Computed values

## Si3N4, (0001) film, about 7 Å thick, with Sb for the outermost N
HSE06@PBE results
ionization potential (IP): 5.71 eV

## NaAgSc2Te3Se (P4/mmm)
LDA results
formation enthalpy: -0.96 eV atom⁻¹